DFT results

| formula | system | method | remark | average effective coordination number of Ba | mean Ba bond distance [Å] | mean Bader charge q$_{B}$ of barium [e] | shortest Ba–vacancy distance d(Ba–V_O) [Å] | average bond vector change in regions remote from the dopants [Å] |
|---|---|---|---|---|---|---|---|---|
| unsupported (101) nanosheet comprising 6 cationic layers of t-Hf$_{0.5}$Zr$_{0.5}$O$_{2}$ (P42/nmc) | indexed on a 3.6 × 3.6 × 5.2 Å cell, Hf and Zr in alternate planes, bare, doped with 1 Ba for Hf and 1 O vacancy per 45 Å² cell, dopants in the middle layers | r2SCAN+rVV10 | not checked against measurements; includes the doped film's leaving its phase | 8.1 | 2.607 | 1.54 | 1.88 | 0.49 |